First-principles data

Within PBEsol, Sn2SiGeO8 [Cmmm] is found to have a heat of formation of -1.91 eV/atom.

Within rev-vdW-DF2, SnGeBi2Te5 [R3m] is found to have a lattice parameter along the a axis of 4.350 Å, a lattice parameter c of 54.58 Å, a density of 6.948 g/cc, an average nearest-neighbor distance of 3.027 Å, a distance from tellurium to the closest atom in its first coordination shell of 2.864 Å and a distance from tellurium to the furthest atom in its first coordination sphere of 3.414 Å.

Within rev-vdW-DF2, MoSi2C3 [P3m1] (remark: doubtful: it includes the strain energy of another functional's geometry) is found to have a heat of formation of 0.10 eV/atom.

Within MACE-MPA-0 (machine-learned potential), MnB2 (manganese boride) [P6/mmm] ((11-20) plane strained biaxially by -3.6%, remaining dimensions unchanged) (remark: not the ground state; without LO-TO splitting) is found to have a maximum zone-center phonon frequency (no LO-TO splitting) of 992 cm^-1.

SnS2 [I-42d] was studied in PBE+D3(BJ), where its V/N equals 26.3 Å^3/atom.

Within PBE, BiAlO3 [R-3c] is found to have a direction-averaged hole mass mh (harmonic mean) of 1.041 mₑ.

CsSnClI2 [Pmmm] was studied in PET-OMAD-S (machine-learned potential), where its K0 equals 17 GPa.

Within r²SCAN, a sheet of ScAsSe2Te (remark: doubtful) is found to have an E_vac − E_VBM of 4.74 eV.

Within PBEsol, Ba2ZrTiO6 (barium zirconium titanium oxide) [Amm2] ((001) biaxial strain, ε = +3%) is found to have a V/N of 14.5 Å^3/atom.

Within PBEsol, a two-dimensional crystal of Sc2SeTe2 is found to have an electron affinity χ of 5.03 eV.

Within PET-OMat-S (machine-learned potential), BaSrAl7Ge [P4mm] is found to have a heat of formation of -0.26 eV/atom.

HfSiC2 [R3m] was studied in GW (G0W0@PBE), where its calculated band gap equals 1.63 eV.

Within PBEsol, Cd6S3Se2Te [P4/mmm] (keeping the Sn6S3Se2Te lattice) is found to have a calculated band gap of 0.00 eV.

Within LDA, Mo2S2SeTe [P3m1] is found to have a direction-averaged hole mass mh (harmonic mean) of 0.929 mₑ.

VO2 (vanadium oxide) [Fm-3m] was studied in MACE-MPA-0 (machine-learned potential), where its wavenumber of the lowest-lying optical phonon at the Brillouin zone centre (negative if imaginary) equals 184.4 cm^-1.

Within PBE, SrTiSi2 (strontium titanium silicide) [Pmc21] (at 8 gigapascals) is found to have a V/N of 19.8 Å^3/atom.

PtNi2PdGe2Si2 [Pm] was studied in PBEsol, where its average DOS within approximately ±0.2 eV of the Fermi level equals 0.252 states/eV per atom.

Within PBEsol, InAlPAs [Pmm2] ((001) biaxial strain, ε = +1.5%) is found to have a lattice parameter along the a axis of 4.129 Å, a cell parameter along the b axis of 4.155 Å, a lattice parameter c of 5.673 Å, a density of 4.226 g/cc, an average nearest-neighbor distance of 2.463 Å and a distance from arsenic to the closest atom in its first coordination shell of 2.472 Å.

Within PBE+D3(BJ), BiInSb2Te6 [R3m] (at 2 GPa) is found to have an electronic density of states at the Fermi level N(EF) of 0.034 states/eV per atom.

Pb3SSe2 [P-3m1] was studied in MACE-MPA-0 (machine-learned potential), where its wavenumber of the lowest-lying optical phonon at the Brillouin zone centre (negative if imaginary) equals 34.66 cm^-1.

Within AM05, FeSi-type OsSi [P213] is found to have a calculated band gap of 0.50 eV. Experiment gives it a band gap of 0.34 eV (direct).

Within r2SCAN+rVV10, TaWSn2S8 (tantalum tungsten tin sulfide) [Pmm2] is found to have a heat of formation of -0.55 eV/atom.

InSb (indium antimonide) [P63/mmc] was studied in PBE, where its calculated band gap equals 0.00 eV. As measured, InSb (sphalerite, F-43m) has a band gap of 0.18 eV (at Γ).

Ru2CoSn [Fm-3m] was studied in PBEsol, where its heat of formation equals 0.16 eV/atom.